Simulation summary

Crystal; Space group; Method; Highest value of the Brillouin figure n⁷p²/(ρv) [10⁻⁹ m² s/kg]; Pressure derivative of the average refractive index (dn/dP) [10⁻³ per GPa]; Maximum stress-optic constant C [per TPa]; Largest longitudinal-mode acousto-optic figure of merit [10⁻¹⁵ s³/kg]
TlLuTe₂; R3̄m; r2SCAN+rVV10; 3825.1; 44.49; 52.9; 155.33